1. Ag5Se (silver selenide) (P-62m, no. 189): MS2 (remark: doubtful: it includes the strain energy of another functional's geometry) E_f 0.05 eV per atom
2. PdTl2Cl3Br (Amm2, no. 38), uniaxial ε_[001] = +1.6%, ε_⊥ = 0: DFT (PBEsol) lowest Γ-point phonon frequency excluding acoustic modes (imaginary reported as negative) 31.28 cm⁻¹, ε_∞ (isotropic average) 4.226, mean long-wavelength refractive index 2.056
3. PbCs2Cl2At2 (I4/mmm, no. 139), -1% uniaxial deformation along [110]: DFT (PBEsol) lowest Γ-point phonon frequency excluding acoustic modes (imaginary reported as negative) 19.28 cm⁻¹, ε_∞ (isotropic average) 4.147, mean long-wavelength refractive index 2.036
4. MgZn2Se3 (I-4m2), -3% biaxial strain in the (001) plane, other dimensions held: optPBE-vdW elastic strain energy 17.25 meV per atom, half-trace of the in-plane stress tensor (compression negative) -3.830 GPa
5. HgAg2GeS4 (I-42m, no. 121), biaxially strained by -1% in the (001) plane: PET-OMAD-S (machine-learned potential) elastic strain energy 0.726 meV per atom, half-trace of the in-plane stress tensor (compression negative) -0.520 GPa
6. K2RbNbO4 (potassium rubidium niobium oxide) (I-4, no. 82): DFT (PBEsol) bulk modulus B 33 GPa
7. AlCuSi2O6 (R32, no. 155): DFT (r2SCAN) (remark: without LO-TO splitting) maximum zone-center phonon frequency (no LO-TO splitting) 875 cm⁻¹
8. silver thioaluminate (AgAlS2) (P63/mmc, no. 194): mBEEF E_f -0.85 eV per atom
9. TaCs2OI4Br (I4mm, no. 107): DFT (r2SCAN) atomic volume 41.7 Å3/atom
10. CoI3 (cobalt iodide) (R-3, no. 148), under an applied pressure of 1.5 GPa: DFT (LDA) calculated lowest direct band-gap energy E_dir 0.590 eV
11. ZnLiVO4 (zinc lithium vanadium oxide) (Cmcm, no. 63), under an applied pressure of 5 GPa: MACE-MPA-0+D3(BJ) (machine-learned potential) atomic volume 10.7 Å3/atom
12. BaMgO2 (barium magnesium oxide) (Pmma, no. 51): PET-OMat-S (machine-learned potential) (remark: doubtful: the cell and its end members may not have kept one structure) ΔH_mix relative to BaO (P63/mmc) and MgO (P63/mmc) 503.7 meV per atom
13. BaSr3Si8 (barium strontium silicide) (R32, no. 155): DFT (PBEsol) aggregate shear-wave velocity V_S 3.018 km/s, elastic Debye temperature θ_D 350.2 K
14. ZnSiS3 (R-3, no. 148): SevenNet-l3i5 (machine-learned potential) bulk modulus B 29 GPa
15. CaMgK2I6 (calcium magnesium potassium iodide) (Pm, no. 6), lattice parameters set to CaMgTl2I6 values: hybrid DFT (HSE06) calculated lowest direct band-gap energy E_dir 3.919 eV
16. MoWO5 (molybdenum tungsten oxide) (Amm2, no. 38): hybrid DFT (HSE06) elastic Debye temperature θ_D 543.5 K
17. Sc6O (P-31m): r2SCAN+D3(BJ)-ATM E_f -0.92 eV per atom
18. LaBaSi2Ge2 (P-3m1, no. 164): DFT (r2SCAN) atomic volume 24.7 Å3/atom
19. CaAuLi intermetallic (Imm2, no. 44): hybrid DFT (HSE06) D(E) averaged from about 0.2 eV below to about 0.2 eV above E_F 0.391 states/eV per atom
20. BaBi (C2/m): SG4 calculated bandgap 0.00 eV
21. FeAl2Si (iron aluminum silicide) (P63/mmc, no. 194): SevenNet-l3i5 (machine-learned potential) elastic constant C44 49.04 GPa, polycrystalline Poisson's ratio ν (Hill average) 0.325, longitudinal sound velocity v_l (polycrystalline) 6.932 km/s, aggregate shear-wave velocity V_S 3.530 km/s, elastic Debye temperature θ_D 493.9 K
22. SnCd2SiAs4 (I-42m, no. 121), +3.6% uniaxial deformation along [100]: HSE12s atomic volume 26.3 Å3/atom
23. TiIr (P4/mmm): MS2 calculated bandgap 0.00 eV; vs experimental value: TiIr (phase not stated): band gap = 0 eV (a metal, no gap)
24. Ta2CrIr intermetallic (P4/mmm, no. 123), biaxially strained by -2.4% in the (001) plane: hybrid DFT (HSE06) calculated bandgap 0.00 eV